Calculated properties

CrNi2Pt (P4/mmm); DFT-r2SCAN; stiffness coefficient c11: 308 GPa; stiffness coefficient c12: 147 GPa; stiffness coefficient c13: 150 GPa; stiffness coefficient c33: 292 GPa; stiffness coefficient c44: 147 GPa; stiffness coefficient c66: 134 GPa
EuBrCl (Pnma); r²SCAN+rVV10; stiffness coefficient c11: 66.7 GPa; stiffness coefficient c12: 32.2 GPa; stiffness coefficient c13: 27.2 GPa; stiffness coefficient c22: 58.3 GPa; stiffness coefficient c23: 36.2 GPa; stiffness coefficient c33: 74.1 GPa
Pb2SiS4 (P21/c); DFT-r2SCAN; stiffness coefficient c11: 31.3 GPa; stiffness coefficient c12: 6.8 GPa; stiffness coefficient c13: 16.4 GPa; stiffness coefficient c22: 36.1 GPa; stiffness coefficient c23: 9.7 GPa; stiffness coefficient c33: 44.5 GPa
C9H12Cl2N4 (P-1); r²SCAN+rVV10; stiffness coefficient c45: 1.4 GPa; stiffness coefficient c46: -1.5 GPa; stiffness coefficient c56: -1.3 GPa